Calculated properties

| Compound | Case | Functional | Remark | Quadrupole coupling C_Q of ²H [MHz] | Field-gradient asymmetry η |
|---|---|---|---|---|---|
| amorphous InGaZnO4 cooled from the melt at 270 K/ps | H atom (of a hydroxyl; nearest O at 0.983 and 1.98 Å; its O has In at 2.19 Å (which has 6 O), In at 2.19 Å (6 O), In at 2.42 Å (3 O)) at interstitial H (charge -1; as a hydroxyl; nearest metals In at 2.6 Å, In at 2.7 Å, Ga at 2.8 Å, In at 2.8 Å and In at 3.0 Å) | LAK on r²SCAN geometries | such values missed their lab check, which had only other elements; a learned potential made the glass; metals trap two of the electrons, and in HSE06 such forms are almost never as stable as charge +1; includes a lasting rearrangement of the glass | 0.243 | 0.04 |